First-principles data

Compound, Case, Method, Remark, "Vacuum level offset between the modified and unmodified surfaces (modified minus unmodified), referenced to the bulk-like region of the slab [eV]"
"HCl/SiO2(0001) (α-quartz, 3.5 molecules nm⁻² adsorbed on the clean siloxane-bridged surface)", 1.44 nm² cell, rev-vdW-DF2//r²SCAN+rVV10, "a rebuilt layer, which a real surface needn't reach", -0.60
"initially bare GaN(10-10), after replacing 1.0 N per nm² by 3 Br each", 0.99 nm² cell, HSE06//r²SCAN+rVV10, -, 1.18
clean p(2×2)-reconstructed Si(100) surface with asymmetric (buckled) dimers after uptake of 13.5 I atoms/nm², 1.18 nm² cell, rev-vdW-DF2//r²SCAN+rVV10, "a rebuilt layer, which a real surface needn't reach; r2SCAN+rVV10 missed its lab check on level shifts", 0.60